1. rhombohedral Ga1 P1 Te2 (R3̄m): PET-OMat-S (machine-learned potential) polycrystalline shear modulus in the Voigt-Reuss-Hill approximation 25.96 GPa, polycrystalline Young's modulus (Hill) 67.84 GPa, C11 98.63 GPa, C12 35.37 GPa, C13 48.19 GPa, C33 68.70 GPa
2. trigonal Ba3 S2 Te1 (P3̄m1): r²SCAN minimum optical phonon frequency ω_min at the Γ point (imaginary modes negative) 58.65 cm⁻¹, average κL at 300 K 2.809 W m-1 K-1, lattice thermal conductivity κ⊥ (normal to c) at 300 K 2.702 W m-1 K-1, κL,c(300 K) 3.023 W m-1 K-1, directionally averaged lattice thermal conductivity at 300 K without isotope scattering 2.827 W m-1 K-1
3. rhombohedral Al1 As5 Ga2 In2 (R3m), fixed Ga₂AlIn₂Sb₅ cell: PBEsol (remark: without LO-TO splitting) ω_max(Γ) 281 cm⁻¹
4. monoclinic Ag1 Cs2 F6 Na3 (C2): r²SCAN mass per unit volume 4.335 g/cm3, average nearest-neighbour interatomic distance 2.369 Å, lattice parameter a 6.049 Å, unit-cell parameter b 11.79 Å, c lattice constant 6.055 Å, angle between the a and c axes of the conventional cell 98.93 deg
5. VAu4 (I4/mmm), -3% biaxial strain in the (001) plane: LDA V/N 15.6 Å3/atom
6. rhombohedral Mo1 O6 Pb3 (R3̄): r²SCAN computed Eg 1.40 eV
7. orthorhombic Co1 Mo3 (Cmmm): r2SCAN+rVV10 electronic density of states near the Fermi level (within about 0.2 eV) 0.677 states/eV per atom, average Fermi velocity 4.512 10⁵ m/s, Drude ħω_p (rms average over x, y and z) 6.192 eV, bulk resistivity × MFP, directional mean 8.419 10⁻¹⁶ Ω m²
8. trigonal Ba3 Nb2 O9 Sr1 (P3̄m1), under uniaxial strain of +2% in the [112̄0] direction: HSE06 computed Eg 4.36 eV